Relaxed structures from a DFT study of a free-standing (001) film of 6 cation layers cut from antipolar orthorhombic (Pbca) Hf0.5Zr0.5O2; indexed on a 10.0 × 5.2 × 5.1 Å cell, Hf and Zr in alternate planes, bare, doped with 2 Gd for Hf and 1 O vacancy per 53 Å² cell

They can include metastable forms, forms that only their symmetry keeps from distorting, and reference structures, such as a clean host or a free molecule. Many lattices were held, and may come from another functional. Learned potentials proposed many of the starting structures, and made any amorphous part.

A film (2 Gd, 10 Hf, 47 O and 12 Zr atoms), relaxed in r2SCAN+rVV10:
71
Lattice="5.238 0 0 0 10.0239 0 0 0 29" pbc="T T F"
O 1.545 5.025 7.018
O 4.233 10.011 7.029
O 1.839 1.9 7.68
O 4.466 3.064 7.767
Zr 2.599 3.664 8.149
Hf 0.014 1.307 8.202
Zr 3.035 8.995 8.225
Hf 0.411 6.042 8.272
O 1.968 7.178 8.8
O 4.59 7.84 8.755
O 3.95 5.238 9.299
O 1.343 9.804 9.314
O 3.872 0.255 9.536
O 1.258 4.746 9.527
O 0.572 2.048 10.196
O 3.164 2.91 10.22
Zr 4.981 3.818 10.715
Hf 2.503 6.163 10.663
Zr 5.122 8.841 10.682
Hf 2.372 1.133 10.752
O 0.688 7.081 11.286
O 3.313 7.914 11.302
O 3.889 5.248 11.93
O 3.997 0.221 11.999
O 1.372 4.783 11.957
O 1.266 9.76 11.974
O 1.954 2.038 12.645
O 4.594 2.91 12.683
Zr 2.765 3.83 13.227
Hf 0.197 6.161 13.184
Zr 2.851 8.836 13.249
Hf 0.181 1.131 13.275
O 1.983 7.083 13.785
O 4.619 7.913 13.869
O 3.965 5.238 14.443
O 3.892 0.236 14.549
O 1.249 4.818 14.475
O 1.372 9.767 14.544
O 0.691 2.088 15.141
O 3.213 2.875 15.133
Hf 2.434 1.081 15.746
Zr 5.029 3.84 15.696
Hf 2.466 6.198 15.685
Zr 5.011 8.874 15.899
O 3.183 8.016 16.27
O 0.698 7.134 16.366
O 1.429 4.79 17.004
O 3.926 5.317 16.962
O 3.855 0.324 17.148
O 1.18 0 17.168
O 4.512 2.871 17.432
Hf 0.25 6.131 18.209
Zr 2.944 3.975 18.354
Hf 5.189 1.278 18.534
Zr 2.706 9.027 18.484
O 1.799 2.271 18.607
O 4.447 7.894 18.608
O 1.68 7.345 19.113
O 4.023 5.405 19.509
O 1.391 4.786 19.589
O 3.919 0.164 19.748
O 1.278 0.028 19.83
O 4.154 2.809 19.868
Gd 0 8.377 20.652
Gd 2.469 1.684 20.76
Zr 2.53 6.177 20.945
Zr 5.135 4.263 21.131
O 3.193 7.975 21.342
O 0.615 6.289 21.57
O 0.872 2.715 21.799
O 3.382 4.685 21.982

A film (2 Gd, 10 Hf, 47 O and 12 Zr atoms), relaxed in r2SCAN+rVV10:
71
Lattice="5.238 0 0 0 10.0239 0 0 0 29" pbc="T T F"
O 1.541 5.036 7.04
O 4.21 10.017 7.015
O 1.822 1.913 7.674
O 4.452 3.078 7.756
Hf 5.233 1.313 8.19
Zr 2.59 3.664 8.159
Zr 3.016 8.996 8.211
Hf 0.402 6.04 8.295
O 4.576 7.834 8.738
O 1.945 7.177 8.842
O 3.947 5.244 9.343
O 1.321 9.811 9.278
O 3.854 0.254 9.511
O 1.25 4.745 9.56
O 0.556 2.058 10.188
O 3.157 2.914 10.207
Hf 2.36 1.137 10.732
Zr 4.965 3.819 10.736
Hf 2.486 6.137 10.697
Zr 5.11 8.813 10.658
O 0.69 7.076 11.35
O 3.296 7.899 11.276
O 3.975 0.203 11.942
O 1.25 9.763 11.917
O 1.368 4.771 12.024
O 3.876 5.249 11.998
O 1.949 2.044 12.646
O 4.563 2.905 12.653
Hf 0.14 1.117 13.226
Zr 2.8 8.807 13.194
Zr 2.783 3.811 13.281
Hf 0.212 6.123 13.254
O 4.593 7.886 13.784
O 1.963 7.069 13.923
O 1.333 9.773 14.437
O 3.853 0.176 14.458
O 1.255 4.753 14.575
O 3.985 5.23 14.567
O 0.613 2.088 15.07
O 3.298 2.863 15.177
Hf 2.393 1.109 15.703
Zr 5.077 8.776 15.699
Zr 5.053 3.85 15.779
Hf 2.386 6.11 15.883
O 0.565 6.996 16.352
O 3.28 7.865 16.357
O 4.025 0.223 16.996
O 1.294 9.725 16.963
O 1.243 4.71 17.155
O 3.791 5.052 17.169
O 1.811 2.141 17.389
Zr 2.854 8.863 18.232
Hf 0.303 1.01 18.345
O 4.418 2.733 18.531
Zr 2.551 3.709 18.519
Hf 0.081 5.987 18.469
O 1.807 7.123 18.674
O 4.317 7.659 19.117
O 1.371 9.623 19.504
O 4.008 0.232 19.589
O 1.479 2.148 19.84
O 1.285 4.824 19.753
O 3.91 4.974 19.815
Gd 5.073 3.305 20.74
Gd 2.607 6.615 20.682
Zr 5.143 8.831 20.948
Zr 2.491 0.73 21.118
O 0.573 7.05 21.398
O 3.214 8.73 21.543
O 3.437 2.312 21.757
O 0.747 0.307 21.985

A film (2 Gd, 10 Hf, 47 O and 12 Zr atoms), relaxed in r2SCAN+rVV10:
71
Lattice="5.238 0 0 0 10.0239 0 0 0 29" pbc="T T F"
O 1.495 5.017 7.039
O 4.166 9.996 7.013
O 1.776 1.894 7.669
O 4.407 3.058 7.756
Hf 5.189 1.292 8.188
Zr 2.544 3.645 8.157
Zr 2.971 8.974 8.209
Hf 0.356 6.018 8.296
O 4.531 7.813 8.733
O 1.898 7.157 8.843
O 3.901 5.223 9.345
O 1.278 9.791 9.274
O 3.811 0.232 9.508
O 1.205 4.722 9.56
O 0.515 2.036 10.188
O 3.113 2.894 10.205
Hf 2.321 1.116 10.731
Zr 4.918 3.794 10.737
Hf 2.437 6.118 10.698
Zr 5.076 8.786 10.654
O 0.646 7.053 11.349
O 3.254 7.88 11.271
O 3.945 0.182 11.937
O 1.214 9.745 11.914
O 1.319 4.75 12.024
O 3.829 5.231 12.002
O 1.912 2.026 12.653
O 4.524 2.885 12.655
Hf 0.108 1.105 13.223
Zr 2.77 8.786 13.182
Zr 2.737 3.805 13.289
Hf 0.162 6.073 13.267
O 4.551 7.853 13.789
O 1.913 7.052 13.911
O 3.827 0.162 14.44
O 1.309 9.753 14.427
O 1.205 4.727 14.592
O 3.937 5.204 14.585
O 0.582 2.047 15.121
O 3.244 2.851 15.153
Hf 2.39 1.091 15.687
Zr 5.054 8.761 15.68
Hf 2.361 6.115 15.839
Zr 4.981 3.775 15.861
O 3.234 7.885 16.333
O 0.542 7.003 16.39
O 4.008 0.189 16.952
O 1.258 9.746 16.954
O 1.268 4.717 17.153
O 3.753 5.187 17.181
O 1.945 2.09 17.458
O 4.504 2.846 17.846
Hf 0.259 1.1 18.245
Zr 2.838 8.912 18.196
Zr 2.625 3.759 18.425
Hf 0.115 6.026 18.429
O 1.788 7.198 18.691
O 4.305 7.683 19.113
O 3.991 0.337 19.518
O 1.371 9.7 19.481
O 1.376 4.884 19.736
O 1.223 2.206 19.849
O 4.01 4.92 19.779
Gd 2.65 6.647 20.618
Zr 5.165 8.877 20.904
Zr 2.461 0.803 21.004
Gd 0.001 3.535 20.984
O 0.597 7.091 21.396
O 3.405 2.493 21.504
O 3.233 8.815 21.478
O 0.793 0.323 21.987

A film (2 Gd, 10 Hf, 47 O and 12 Zr atoms), relaxed in r2SCAN+rVV10:
71
Lattice="5.238 0 0 0 10.0239 0 0 0 29.2" pbc="T T F"
O 1.648 5.035 7.027
O 4.311 10 6.996
O 1.918 1.902 7.653
O 4.554 3.066 7.709
Zr 2.698 3.651 8.133
Hf 0.093 1.304 8.169
Zr 3.118 8.977 8.189
Hf 0.505 6.02 8.29
O 4.673 7.812 8.72
O 2.039 7.163 8.855
O 4.05 5.226 9.339
O 1.426 9.794 9.251
O 3.961 0.225 9.49
O 1.352 4.72 9.55
O 0.654 2.035 10.171
O 3.269 2.887 10.153
Zr 5.227 8.787 10.632
Hf 2.469 1.122 10.7
Zr 5.061 3.8 10.731
Hf 2.581 6.11 10.7
O 3.423 7.858 11.293
O 0.794 7.066 11.361
O 4.087 0.164 11.92
O 1.37 9.738 11.896
O 1.467 4.756 12.017
O 3.974 5.225 11.998
O 2.061 2.037 12.585
O 4.633 2.873 12.619
Hf 0.262 1.118 13.16
Zr 2.924 8.786 13.176
Zr 2.869 3.808 13.303
Hf 0.296 6.109 13.266
O 2.059 7.078 13.927
O 4.679 7.877 13.902
O 1.443 9.751 14.446
O 3.917 0.216 14.455
O 1.36 4.746 14.545
O 4.095 5.227 14.564
O 0.737 2.101 14.912
O 3.339 2.868 15.268
Hf 2.429 1.124 15.674
Hf 2.547 6.097 15.822
Zr 5.151 8.967 15.774
Zr 5.194 3.748 15.876
O 1.178 7.557 16.578
O 3.846 7.551 16.641
O 1.158 5.097 16.949
O 1.188 0.115 17.019
O 3.879 0.277 17.011
O 3.753 4.961 17.191
O 0.799 2.626 17.429
Zr 5.113 6.325 18.142
Gd 2.601 8.74 18.22
Zr 5.197 1.091 18.574
Gd 2.069 4.015 18.722
O 1.745 6.76 19.032
O 3.764 2.584 19.112
O 0.123 4.807 19.513
O 4.131 7.449 19.511
O 1.063 9.618 19.614
O 3.759 0.084 19.757
O 0.99 2.191 20.185
Zr 4.492 3.366 20.769
O 2.973 4.801 20.861
Hf 2.453 6.74 20.885
Hf 2.242 0.719 21.118
Zr 4.989 8.776 21.139
O 0.682 7.065 21.63
O 3.063 8.561 21.708
O 3.456 2.074 21.883
O 0.736 0.09 22.204

A film (2 Gd, 10 Hf, 47 O and 12 Zr atoms), relaxed in r2SCAN+rVV10:
71
Lattice="5.238 0 0 0 10.0239 0 0 0 29.2" pbc="T T F"
O 1.558 4.957 7.04
O 4.227 9.944 7.022
O 1.84 1.838 7.679
O 4.469 3.002 7.767
Hf 0.014 1.238 8.196
Zr 2.606 3.591 8.164
Zr 3.034 8.924 8.22
Hf 0.42 5.967 8.293
O 4.6 7.765 8.731
O 1.965 7.103 8.835
O 3.964 5.169 9.34
O 1.339 9.74 9.29
O 3.87 0.187 9.519
O 1.269 4.674 9.56
O 0.58 1.987 10.192
O 3.174 2.844 10.228
Hf 2.376 1.07 10.745
Zr 4.988 3.748 10.74
Hf 2.504 6.063 10.701
Zr 5.137 8.736 10.653
O 3.308 7.843 11.24
O 0.702 7 11.342
O 1.261 9.697 11.93
O 4.006 0.133 11.956
O 1.386 4.687 12.019
O 3.904 5.174 11.987
O 1.953 1.96 12.681
O 4.594 2.817 12.675
Zr 2.803 8.733 13.153
Hf 0.155 1.045 13.26
Zr 2.808 3.737 13.287
Hf 0.239 6.022 13.267
O 2.035 6.963 13.821
O 4.588 7.797 13.791
O 3.843 0.087 14.468
O 4.02 5.125 14.534
O 1.363 9.682 14.461
O 1.284 4.631 14.574
O 0.591 1.915 15.243
O 3.26 2.754 15.179
Zr 5.063 8.733 15.651
Hf 2.416 1.038 15.76
Hf 2.43 5.981 15.805
Zr 5.048 3.745 15.902
O 0.743 7.04 16.124
O 3.514 7.614 16.759
O 3.963 0.06 16.978
O 3.725 4.966 17.018
O 1.243 9.534 17.02
O 1.207 4.774 17.144
O 2.011 1.806 17.675
O 4.697 2.787 17.869
Zr 0.17 0.986 18.151
Gd 5.097 6.356 18.178
Zr 2.803 8.901 18.403
Gd 2.62 3.727 18.537
O 1.767 7.227 18.89
O 4.038 0.342 19.586
O 1.453 9.961 19.639
O 3.856 5.202 19.664
O 4.032 7.849 19.847
O 1.231 4.921 20.413
Hf 2.482 6.579 20.753
O 3.404 2.827 20.858
Hf 2.65 0.984 21.089
Zr 4.673 4.377 21.229
Zr 5.233 9.24 21.17
O 1.201 7.745 21.678
O 0.841 0.98 21.838
O 3.686 5.703 22.178
O 3.589 9.714 22.17

A film (2 Gd, 10 Hf, 47 O and 12 Zr atoms), relaxed in r2SCAN+rVV10:
71
Lattice="5.238 0 0 0 10.0239 0 0 0 29" pbc="T T F"
O 4.184 0.123 6.991
O 1.523 5.176 7.031
O 1.791 2.044 7.641
O 4.431 3.207 7.721
Zr 2.57 3.789 8.135
Hf 5.209 1.443 8.167
Zr 2.998 9.11 8.18
Hf 0.382 6.158 8.298
O 4.556 7.951 8.703
O 1.922 7.301 8.86
O 1.307 9.932 9.237
O 3.921 5.362 9.335
O 3.84 0.353 9.493
O 1.23 4.853 9.556
O 0.533 2.161 10.172
O 3.143 3.013 10.153
Zr 5.114 8.934 10.619
Hf 2.347 1.246 10.7
Zr 4.929 3.928 10.724
Hf 2.458 6.251 10.706
O 0.649 7.185 11.325
O 3.319 7.995 11.298
O 3.979 0.3 11.939
O 1.256 9.859 11.889
O 1.329 4.868 12.023
O 3.843 5.347 11.975
O 1.948 2.156 12.582
O 4.507 3.012 12.631
Hf 0.156 1.261 13.187
Hf 0.175 6.257 13.233
Zr 2.835 8.919 13.184
Zr 2.73 3.933 13.292
O 1.965 7.18 13.773
O 4.55 7.961 14.026
O 1.345 9.898 14.402
O 3.872 0.31 14.497
O 3.966 5.355 14.498
O 1.261 4.943 14.594
O 0.659 2.281 14.932
O 3.207 2.979 15.247
Hf 2.349 1.197 15.628
Zr 5.006 3.969 15.816
Hf 2.448 6.264 15.785
Zr 5.101 9.073 15.859
O 1.516 7.949 16.329
O 1.042 0.382 17.001
O 3.546 5.028 17.035
O 4.062 7.602 16.957
O 3.72 0.396 17.078
O 0.942 5.441 17.05
O 0.207 2.906 17.495
Gd 2.512 8.844 18.261
Gd 1.986 3.876 18.439
Zr 4.801 6.234 18.515
Zr 4.97 1.279 18.646
O 1 7.534 19.241
O 3.408 2.464 19.364
O 1.144 0.045 19.485
O 3.48 5.035 19.527
O 3.684 7.504 19.906
O 3.807 0.047 20.039
O 0.788 5.076 19.957
O 0.775 2.474 20.185
Zr 0.165 8.778 20.846
Hf 2.281 1.231 20.928
Zr 4.364 3.763 20.941
Hf 2.28 6.278 20.856
O 0.996 7.326 21.889
O 1.117 0.071 22
O 3.471 2.377 21.993
O 3.433 5.191 22.009

A film (2 Gd, 10 Hf, 47 O and 12 Zr atoms), relaxed in r2SCAN+rVV10:
71
Lattice="5.238 0 0 0 10.0239 0 0 0 29.5" pbc="T T F"
O 1.547 4.992 7.045
O 4.223 9.978 7.021
O 1.83 1.871 7.687
O 4.461 3.035 7.769
Hf 0.004 1.271 8.201
Zr 2.598 3.625 8.168
Zr 3.027 8.951 8.212
Hf 0.407 5.997 8.299
O 4.586 7.794 8.733
O 1.955 7.134 8.838
O 3.948 5.2 9.344
O 1.333 9.769 9.286
O 3.862 0.209 9.515
O 1.253 4.699 9.563
O 0.565 2.009 10.213
O 3.161 2.87 10.218
Hf 2.377 1.09 10.744
Zr 4.967 3.774 10.744
Hf 2.486 6.097 10.699
Zr 5.133 8.778 10.658
O 0.685 7.028 11.322
O 3.307 7.862 11.274
O 4.007 0.169 11.945
O 1.271 9.725 11.929
O 1.361 4.723 12.019
O 3.874 5.208 11.992
O 1.965 1.999 12.682
O 4.562 2.867 12.677
Hf 0.162 1.103 13.227
Hf 0.199 6.081 13.246
Zr 2.836 8.738 13.187
Zr 2.764 3.797 13.301
O 1.988 7.008 13.834
O 4.634 7.866 13.814
O 3.875 0.176 14.434
O 1.362 9.723 14.446
O 1.225 4.75 14.584
O 3.974 5.183 14.55
O 0.622 2.066 15.18
O 3.199 2.856 15.207
Hf 2.431 1.039 15.626
Hf 2.43 6.07 15.791
Zr 5.031 8.875 15.773
Zr 4.984 3.802 15.907
O 3.347 7.839 16.24
O 0.81 7.225 16.45
O 1.196 0.059 17.003
O 3.842 0.248 16.969
O 3.854 5.317 17.109
O 1.248 4.743 17.163
O 4.393 2.849 17.737
Zr 5.2 1.111 18.343
Zr 0.1 6.309 18.251
Gd 2.696 8.712 18.36
Gd 2.714 4.11 18.799
O 4.833 8.122 18.78
O 1.992 6.598 19.059
O 1.44 2.322 19.229
O 1.278 9.868 19.59
O 3.884 0.439 19.718
O 4.219 5.444 19.861
Hf 2.29 1.291 20.698
O 3.654 2.854 20.93
O 1.472 4.663 20.889
Zr 5.219 9.02 20.972
O 3.312 8.363 21.08
Hf 2.487 6.532 21.156
Zr 4.812 4.393 21.461
O 0.782 7.37 21.676
O 0.888 0.608 21.936
O 3.673 5.578 22.479

A film (2 Gd, 10 Hf, 47 O and 12 Zr atoms), relaxed in r2SCAN+rVV10:
71
Lattice="5.238 0 0 0 10.0239 0 0 0 29.2" pbc="T T F"
O 1.582 4.968 7.011
O 4.26 9.938 6.997
O 1.866 1.837 7.646
O 4.495 3 7.703
Zr 2.639 3.591 8.121
Hf 0.04 1.243 8.166
Zr 3.065 8.921 8.194
Hf 0.449 5.969 8.272
O 4.623 7.763 8.732
O 1.996 7.106 8.818
O 3.994 5.169 9.308
O 1.374 9.737 9.263
O 3.908 0.176 9.498
O 1.298 4.671 9.533
O 0.602 1.983 10.162
O 3.213 2.836 10.151
Zr 5.163 8.75 10.646
Hf 2.412 1.071 10.703
Zr 5.009 3.75 10.711
Hf 2.532 6.067 10.671
O 0.741 7.016 11.325
O 3.355 7.818 11.288
O 4.024 0.132 11.944
O 1.311 9.694 11.909
O 1.421 4.719 12
O 3.927 5.179 11.957
O 1.998 1.996 12.582
O 4.594 2.832 12.613
Hf 0.218 1.076 13.17
Hf 0.234 6.078 13.227
Zr 2.878 8.739 13.191
Zr 2.828 3.768 13.279
O 4.652 7.862 13.83
O 1.989 7.036 13.937
O 3.868 0.169 14.508
O 1.309 4.702 14.534
O 4.038 5.199 14.505
O 1.404 9.704 14.463
O 0.683 2.025 14.948
O 3.295 2.795 15.198
Hf 2.384 1.079 15.705
Zr 5.138 3.715 15.823
Hf 2.446 6.063 15.801
Zr 5.096 8.991 15.795
O 3.719 7.596 16.445
O 1.081 7.536 16.656
O 1.084 0.094 17.012
O 3.7 4.791 16.992
O 1.038 5.109 16.955
O 3.769 0.323 17.171
O 0.735 2.697 17.498
Zr 4.886 6.356 17.884
Gd 2.478 8.683 18.327
Zr 5.15 1.211 18.59
O 2.828 6.404 18.637
Gd 2.077 4.21 18.8
O 4.761 7.96 19.192
O 3.711 2.668 19.378
O 1.415 0.25 19.511
O 0.038 5.285 19.613
O 4.094 0.231 20.234
O 1.084 2.681 20.311
Hf 3.546 6.731 20.607
O 2.06 7.995 20.558
Zr 4.62 3.634 20.933
Hf 2.527 1.333 21.01
O 2.973 4.871 20.965
Zr 0.395 9.025 21.098
O 4.683 7.548 21.983
O 3.746 2.418 22.142
O 1.405 0.288 22.203

A film (2 Gd, 10 Hf, 47 O and 12 Zr atoms), relaxed in r2SCAN+rVV10:
71
Lattice="5.238 0 0 0 10.0239 0 0 0 29.5" pbc="T T F"
O 4.128 9.97 7.02
O 1.471 4.987 7.07
O 4.377 3.036 7.739
O 1.749 1.873 7.753
Hf 5.137 1.267 8.207
Zr 2.534 3.629 8.188
Zr 2.922 8.954 8.214
Hf 0.326 5.983 8.322
O 4.486 7.78 8.739
O 1.857 7.132 8.862
O 1.22 9.765 9.27
O 3.878 5.198 9.382
O 3.757 0.213 9.499
O 1.177 4.694 9.601
O 0.446 2.008 10.236
O 3.105 2.883 10.226
Zr 5.027 8.718 10.643
Hf 2.272 1.125 10.712
Hf 2.411 6.097 10.73
Zr 4.905 3.798 10.806
O 3.186 7.877 11.269
O 0.614 7.029 11.372
O 3.891 0.175 11.891
O 1.171 9.717 11.897
O 3.803 5.214 12.042
O 1.3 4.772 12.088
O 1.859 2.071 12.632
O 4.534 2.883 12.742
Hf 0.057 1.044 13.084
Zr 2.739 8.827 13.218
Hf 0.143 6.068 13.339
Zr 2.723 3.819 13.38
O 4.412 7.821 13.677
O 1.692 7.283 14.142
O 1.357 0.059 14.441
O 3.91 0.204 14.413
O 3.891 5.312 14.626
O 1.263 4.762 14.669
O 3.22 2.801 15.171
Gd 5.214 8.681 15.692
Zr 2.566 1.03 15.829
Zr 2.431 6.088 16.027
Gd 4.975 3.878 16.141
O 0.935 2.078 16.533
O 3.205 7.858 16.514
O 0.629 6.834 16.693
O 4.022 0.191 17.076
O 1.428 9.768 17.146
O 3.816 5.298 17.464
O 1.367 4.674 17.623
O 4.071 2.736 18.108
Hf 0.209 1.146 18.228
Zr 2.894 8.857 18.373
Hf 0.214 6.201 18.596
Zr 2.742 3.98 18.912
O 2.019 7.149 19.13
O 4.665 7.983 19.084
O 1.471 2.354 19.44
O 1.394 9.835 19.569
O 3.995 0.414 19.691
O 3.92 5.418 19.953
O 1.224 5.001 20.403
Hf 2.398 1.177 20.766
Zr 5.207 9.05 20.981
O 3.553 2.939 21.076
Hf 2.494 6.763 21.138
O 3.268 8.606 21.431
Zr 4.732 4.482 21.5
O 0.707 7.339 21.715
O 0.909 0.588 21.938
O 3.523 5.603 22.48

A film (2 Gd, 10 Hf, 47 O and 12 Zr atoms), relaxed in r2SCAN+rVV10:
71
Lattice="5.238 0 0 0 10.0239 0 0 0 29.7" pbc="T T F"
O 4.435 0.274 6.982
O 1.712 5.101 7.348
O 1.969 1.92 7.794
O 4.215 7.4 7.87
Zr 3.256 9.093 7.901
O 4.639 3.302 7.96
Hf 0.146 1.447 8.374
Zr 2.672 3.688 8.416
Hf 0.179 5.778 8.411
O 1.555 9.697 9.154
O 4.146 9.974 9.472
O 1.132 7.092 9.556
O 3.853 5.134 9.668
O 1.238 4.565 9.817
O 0.716 1.959 10.346
O 3.296 2.63 10.302
Hf 2.524 0.807 10.61
Zr 0.081 8.507 10.731
Hf 2.358 5.941 11.024
Zr 4.972 3.684 11.06
O 3.564 7.625 11.107
O 1.225 9.841 11.918
O 3.887 0.037 11.971
O 1.017 7.203 12.092
O 1.251 4.641 12.34
O 3.866 5.183 12.299
O 4.545 2.646 12.806
Gd 2.652 8.504 13.29
Zr 5.222 0.837 13.355
Gd 2.776 3.71 13.784
Zr 0.177 5.923 13.766
O 1.654 1.843 14.016
O 4.53 7.648 14.258
O 1.873 6.817 14.523
O 3.834 0.033 14.669
O 1.162 9.577 14.719
O 3.925 5.141 15.141
O 1.146 4.567 15.232
O 3.629 2.581 15.666
Hf 2.351 0.981 15.784
Zr 5.018 8.682 16
Hf 2.366 6.029 16.319
Zr 4.933 3.809 16.529
O 3.245 7.802 16.831
O 0.998 2.192 16.853
O 0.607 7.031 16.98
O 3.969 0.177 17.244
O 1.321 9.758 17.261
O 3.846 5.233 17.717
O 1.322 4.758 17.886
Hf 0.167 1.142 18.42
O 4.159 2.819 18.421
Zr 2.823 8.908 18.556
Hf 0.155 6.266 18.857
Zr 2.7 3.982 19.177
O 1.953 7.206 19.385
O 4.561 8.014 19.372
O 1.459 2.366 19.655
O 1.322 9.87 19.755
O 3.927 0.448 19.875
O 3.842 5.464 20.197
O 1.155 5.049 20.653
Hf 2.352 1.189 20.991
Zr 5.127 9.101 21.206
O 3.478 2.978 21.308
Hf 2.439 6.84 21.378
Zr 4.661 4.528 21.738
O 3.188 8.708 21.699
O 0.647 7.402 21.948
O 0.829 0.641 22.139
O 3.47 5.669 22.718
